single Cu adatom at an Sb-substituted B-type step of Cu(111), with every second edge atom replaced by Sb by PBEsol (remark: the same calculation in r2SCAN+rVV10 missed its lab check on barriers; the adatom is metastable, as it's lower once it enters or rearranges the surface; it may sink or react before it hops; the added element's arrangement is assumed) => step-edge crossing barrier for a downward hop, referenced to the adatom at the upper edge 0.946 eV, step-edge (Ehrlich–Schwoebel) barrier for interlayer hopping, descent saddle minus terrace saddle 0.861 eV